First-principles data

Within PBEsol (partly with r²SCAN force constants) + T-matrix and Boltzmann transport, an Ir substitutional on C in 4H-SiC (P6₃mc, no. 186) (4H polytype, C k site, charge state -1, Ir relaxed off-site, free-carrier scattering neglected, defect concentration 1×10²⁰ cm⁻³, T = 300 K, RTA) (remark: the same calculation in r2SCAN missed its lab check on dopants that give free carriers; the defect's scattering is probably a little low; from a small supercell, whose images affect the defect strongly) is found to have a frequency below which phonons carry 50% of the heat of 5.0 THz and a phonon MFP at 50% thermal conductivity accumulation of 86 nm.